Calculated properties

Task: estimate the DD-PBE0 on HSE06 geometries result for interstitial vanadium in Si (elemental silicon) (spin-2 defect with charge +1, near-D2d geometry) (remark: the ground state is unsure).
Answer: net spin on all the Si atoms 1.52 electrons and net spin on all the V atoms 2.48 electrons